First-principles data

PBEsol on HSE06 geometries gives the B_N-B_N complex in h-BN (at the measured lattice, charge +1, spin 1/2, about Cs symmetry, nucleus: B with 1 N at 1.33 Å and 2 B at 1.56 to 1.57 Å, 1.56 Å from the atom with the most spin) a ¹¹B isotropic HFCC of -6.47 MHz, a ¹¹B anisotropic hyperfine constant b (A∥ = a + 2b) of 4.59 MHz, a CQ(¹¹B) of -3.70 MHz and an atomic spin population (Voronoi partitioning) of 0.098 electrons.
hybrid DFT (HSE06) predicts that the As_Si-B_C complex in 4H-SiC [P63mc, No. 186] (4H polytype, charge +1, spin 1/2, on the quasi-cubic site of C and the quasi-cubic site of Si, about C1 symmetry, nucleus: B with 3 Si at 1.93 to 2.00 Å and 1 As at 1.94 Å, part of the defect and with the most spin) (remark: probably depends on the cell's size; in a test radical the isotropic part was over 25% off the all-electron value) has a ¹¹B isotropic HFCC of 9.72 MHz and a ¹¹B anisotropic hyperfine constant b (A∥ = a + 2b) of 21.4 MHz.
DD-PBE0 on HSE06 geometries predicts that B on Mg's site next to Na on Mg's site in MgO [Fm-3m] (charge +1, spin 1/2, about C1 symmetry, nucleus: B with 3 O at 1.38 to 1.41 Å and 3 Mg at 2.41 to 2.45 Å, part of the defect, 2.96 Å from the atom with the most spin) has a ¹¹B isotropic HFCC of -0.09 MHz, a ¹¹B anisotropic hyperfine constant b (A∥ = a + 2b) of 0.88 MHz, a CQ(¹¹B) of 3.59 MHz and an atomic spin population (Voronoi partitioning) of -0.001 electrons.
DD-PBE0 on HSE06 geometries predicts that the B_Al-N_i complex in AlN (charge +1, spin 1, about Cs symmetry, nucleus: B with 4 N at 1.61 to 1.63 Å, part of the defect, 1.62 Å from the atom with the most spin) (remark: the ground state is unsure) has a ¹¹B isotropic HFCC of 12.8 MHz, a ¹¹B anisotropic hyperfine constant b (A∥ = a + 2b) of 4.98 MHz, a CQ(¹¹B) of 1.22 MHz and an atomic spin population (Voronoi partitioning) of 0.053 electrons.
r²SCAN on HSE06 geometries predicts that the B_Si-Mg_Si complex in β-Si3N4 (charge -2, spin 1/2, about Cs symmetry, nucleus: B with 4 N at 1.56 to 1.63 Å, part of the defect, 1.56 Å from the atom with the most spin) (remark: in a test radical the isotropic part was over 25% off the all-electron value) has a ¹¹B isotropic HFCC of -24.5 MHz and a ¹¹B anisotropic hyperfine constant b (A∥ = a + 2b) of 2.31 MHz.
PBEsol on HSE06 geometries predicts that the Al_Si-B_Si complex in Si2N2O [Cmc21, No. 36] (charge +1, spin 3/2, about C1 symmetry, nucleus: B with 1 O at 1.43 Å and 3 N at 1.54 to 1.66 Å, part of the defect, 1.59 Å from the atom with the most spin) has a ¹¹B isotropic HFCC of -8.35 MHz, a ¹¹B anisotropic hyperfine constant b (A∥ = a + 2b) of 0.45 MHz and an atomic spin population (Voronoi partitioning) of -0.014 electrons.
DD-PBE0 on HSE06 geometries predicts that the As_Ga-B_Ga complex in GaAs (charge +1, spin 1/2, about Cs symmetry, nucleus: B with 4 As at 2.13 to 2.16 Å, part of the defect, 2.13 Å from the atom with the most spin) has a ¹¹B isotropic HFCC of 6.15 MHz, a ¹¹B anisotropic hyperfine constant b (A∥ = a + 2b) of 1.35 MHz, a CQ(¹¹B) of -0.13 MHz and an atomic spin population (Voronoi partitioning) of 0.024 electrons.
hybrid DFT (HSE06) gives B on Ge's site next to S on Ge's site in diamond-cubic Ge [Fd-3m] (at the measured lattice, charge 0, spin 1/2, about Cs symmetry, nucleus: B with 1 S at 2.01 Å and 3 Ge at 2.13 to 2.18 Å, part of the defect, 4.16 Å from the atom with the most spin) (remark: in a test radical the isotropic part was over 25% off the all-electron value) a ¹¹B isotropic HFCC of -1.20 MHz and a ¹¹B anisotropic hyperfine constant b (A∥ = a + 2b) of 1.03 MHz.